r²SCAN for the defects, against the other code's G0W0 band edges gives K2Cd2O3 (P21/c, No. 14) a p-type doping limit above the G0W0 VBM of 1.15 eV and an n-type Fermi-level limit below the G₀W₀ conduction band edge of -1.06 eV.
r²SCAN+rVV10 for the defects, against the other code's G0W0 band edges predicts that ZrNbO4F (P2221, No. 17) has a p-type doping limit above the G0W0 VBM of 2.66 eV and an n-type Fermi-level limit below the G₀W₀ conduction band edge of 1.50 eV.
r²SCAN for the defects, against the other code's G0W0 band edges predicts that pyrochlore La2Sn2O7 has a p-type doping limit above the G0W0 VBM of 1.45 eV and an n-type Fermi-level limit below the G₀W₀ conduction band edge of 0.16 eV.
r²SCAN for the defects, against the other code's G0W0 band edges predicts that Ca10Si3O12(SO4)3F2 (P-6, No. 174) has a p-type doping limit above the G0W0 VBM of 2.77 eV and an n-type Fermi-level limit below the G₀W₀ conduction band edge of 3.55 eV.
r²SCAN for the defects, against the other code's G0W0 band edges predicts that SrBi2O6 (P-31m) has a p-type doping limit above the G0W0 VBM of 2.11 eV and an n-type Fermi-level limit below the G₀W₀ conduction band edge of -0.96 eV.
r²SCAN for the defects, against the other code's G0W0 band edges gives K3Tl3SnO8 (R-3m, No. 166) a p-type doping limit above the G0W0 VBM of 1.63 eV and an n-type Fermi-level limit below the G₀W₀ conduction band edge of 0.31 eV.
r²SCAN for the defects, against the other code's G0W0 band edges predicts that Zn2Ge3O8 (P4332) has a p-type doping limit above the G0W0 VBM of 2.92 eV and an n-type Fermi-level limit below the G₀W₀ conduction band edge of -0.14 eV.
r²SCAN for the defects, against the other code's G0W0 band edges predicts that Li3Zn2SbO6 (C2/m) has a p-type doping limit above the G0W0 VBM of 1.94 eV and an n-type Fermi-level limit below the G₀W₀ conduction band edge of 1.96 eV.
r²SCAN for the defects, against the other code's G0W0 band edges gives Ca3Ti2O7 (Cmc21) a p-type doping limit above the G0W0 VBM of 1.72 eV and an n-type Fermi-level limit below the G₀W₀ conduction band edge of -0.67 eV.
r²SCAN for the defects, against the other code's G0W0 band edges gives pyrochlore Lu2Sn2O7 a p-type doping limit above the G0W0 VBM of 1.67 eV and an n-type Fermi-level limit below the G₀W₀ conduction band edge of 0.51 eV.
r²SCAN for the defects, against the other code's G0W0 band edges gives alpha-PbO2-type SnO2 (Pbcn) a p-type doping limit above the G0W0 VBM of 1.43 eV and an n-type Fermi-level limit below the G₀W₀ conduction band edge of -2.43 eV.
r²SCAN for the defects, against the other code's G0W0 band edges gives NaNbO3 (R3c) a p-type doping limit above the G0W0 VBM of 1.86 eV and an n-type Fermi-level limit below the G₀W₀ conduction band edge of -0.01 eV.
r²SCAN for the defects, against the other code's G0W0 band edges predicts that SrZnO2 (Pnma, No. 62) has a p-type doping limit above the G0W0 VBM of 0.85 eV and an n-type Fermi-level limit below the G₀W₀ conduction band edge of 0.20 eV.
r²SCAN for the defects, against the other code's G0W0 band edges predicts that Zr3SiO8 (I-42m) has a p-type doping limit above the G0W0 VBM of 1.77 eV and an n-type Fermi-level limit below the G₀W₀ conduction band edge of 0.44 eV.
r²SCAN for the defects, against the other code's G0W0 band edges predicts that TiGeO4 (Cmmm, No. 65) has a p-type doping limit above the G0W0 VBM of 1.14 eV and an n-type Fermi-level limit below the G₀W₀ conduction band edge of -0.59 eV.
r²SCAN for the defects, against the other code's G0W0 band edges predicts that Sr4Ga6O13 (Iba2, No. 45) has a p-type doping limit above the G0W0 VBM of 1.21 eV.
r²SCAN for the defects, against the other code's G0W0 band edges predicts that Zn2VN3 (Cmc21) has a p-type doping limit above the G0W0 VBM of 1.17 eV and an n-type Fermi-level limit below the G₀W₀ conduction band edge of -0.51 eV.
r²SCAN for the defects, against the other code's G0W0 band edges gives Mg2ZnO3 (Cmcm, No. 63) a p-type doping limit above the G0W0 VBM of 0.73 eV and an n-type Fermi-level limit below the G₀W₀ conduction band edge of -0.03 eV.
r²SCAN for the defects, against the other code's G0W0 band edges predicts that ErY3Ti4Si2O18 (P21, No. 4) has a p-type doping limit above the G0W0 VBM of 1.83 eV.
r²SCAN for the defects, against the other code's G0W0 band edges predicts that LuTa3O9 (P21/m, No. 11) has a p-type doping limit above the G0W0 VBM of 2.48 eV and an n-type Fermi-level limit below the G₀W₀ conduction band edge of 0.54 eV.
r²SCAN for the defects, against the other code's G0W0 band edges predicts that RhTaO4 (I41md, No. 109) has a p-type doping limit above the G0W0 VBM of 0.29 eV and an n-type Fermi-level limit below the G₀W₀ conduction band edge of 1.04 eV.
r²SCAN for the defects, against the other code's G0W0 band edges gives KInO2 (R-3m, No. 166) a p-type doping limit above the G0W0 VBM of 1.07 eV and an n-type Fermi-level limit below the G₀W₀ conduction band edge of -0.50 eV.
r²SCAN for the defects, against the other code's G0W0 band edges predicts that CaAl4O7 (C2/c) has a p-type doping limit above the G0W0 VBM of 2.10 eV and an n-type Fermi-level limit below the G₀W₀ conduction band edge of -0.01 eV.
r²SCAN for the defects, against the other code's G0W0 band edges gives Ca2MgO3 (P-3m1, No. 164) a p-type doping limit above the G0W0 VBM of 0.90 eV and an n-type Fermi-level limit below the G₀W₀ conduction band edge of 1.06 eV.
r²SCAN for the defects, against the other code's G0W0 band edges gives CaGe2O5 (P-1) a p-type doping limit above the G0W0 VBM of 1.79 eV and an n-type Fermi-level limit below the G₀W₀ conduction band edge of 0.39 eV.
r²SCAN for the defects, against the other code's G0W0 band edges gives Mg2InSbN4 (Pmn21, No. 31) a p-type doping limit above the G0W0 VBM of 1.65 eV and an n-type Fermi-level limit below the G₀W₀ conduction band edge of -0.14 eV.
r²SCAN for the defects, against the other code's G0W0 band edges predicts that La2W3O12 (C2/c, No. 15) has a p-type doping limit above the G0W0 VBM of 2.70 eV.
r²SCAN for the defects, against the other code's G0W0 band edges predicts that Al2SeO6 (Pnnm, No. 58) has a p-type doping limit above the G0W0 VBM of 1.53 eV.
r²SCAN for the defects, against the other code's G0W0 band edges gives BaZn2O3 (Immm) a p-type doping limit above the G0W0 VBM of 1.05 eV and an n-type Fermi-level limit below the G₀W₀ conduction band edge of 0.29 eV.
r²SCAN for the defects, against the other code's G0W0 band edges gives Sc2In4O9 (P-3c1, No. 165) a p-type doping limit above the G0W0 VBM of 1.25 eV and an n-type Fermi-level limit below the G₀W₀ conduction band edge of -0.57 eV.
r²SCAN for the defects, against the other code's G0W0 band edges predicts that BaTm2ZnO5 (Pnma, No. 62) has a p-type doping limit above the G0W0 VBM of 0.93 eV and an n-type Fermi-level limit below the G₀W₀ conduction band edge of 1.78 eV.
r²SCAN for the defects, against the other code's G0W0 band edges predicts that SrSiO3 (P-1) has a p-type doping limit above the G0W0 VBM of 1.54 eV and an n-type Fermi-level limit below the G₀W₀ conduction band edge of 0.93 eV.